DFT results

Compound  Symmetry  Theory  Remark  E_f [eV/atom]
hexagonal HfN6Ta5  P-6m2, no. 187  DFT-HSE06  -  -1.3
Ta2ZrWC3  R3m  DFT-PBEsol  -  -0.5
cubic O6Ra2TaTl  Fm-3m, no. 225  DFT-HSE06  -  -2.4
orthorhombic ScTiW  Imma, no. 74  vdW-DF3-opt2  doubtful: it includes the strain energy of another functional's geometry  0.1
RhNiZn2  P4/mmm  PET-OMat-S (machine-learned potential)  -  -0.3
In2Ga2AlN5  R3m  DFT (LDA)  -  -0.7
hexagonal Pd2Te  P63/mmc, no. 194  MACE-MPA-0 (machine-learned potential)  -  -0.3
Ca2ZnIn3  Cm  BEEF-vdW  doubtful: it includes the strain energy of another functional's geometry  -0.3
tetragonal Al5Ir4Rh  P4/mmm, no. 123  DFT-HSE06  doubtful: it includes the strain energy of another functional's geometry  -1.2
LaCdSi2  P-3m1  optPBE-vdW  -  -0.3
rhombohedral CoF6Rb  R-3m, no. 166  DFT-HSE06  -  -1.8
trigonal BiInSr  P3m1, no. 156  DFT-r2SCAN  -  -0.6
rhombohedral GeSe3Sn  R-3, no. 148  vdW-DF3-opt1  -  -0.2
orthorhombic AsIn2Sc4Te  Cmmm, no. 65  DFT (LDA)  doubtful: it includes the strain energy of another functional's geometry  -0.7
monoclinic Ca3La3Pd2PtRh3  C2, no. 5  DFT-PBEsol  doubtful: it relaxed to a cell whose proportions differ from the given one's by over 8%  -0.7
monoclinic MoPdSe4  P21/c, no. 14  BEEF-vdW  -  -0.2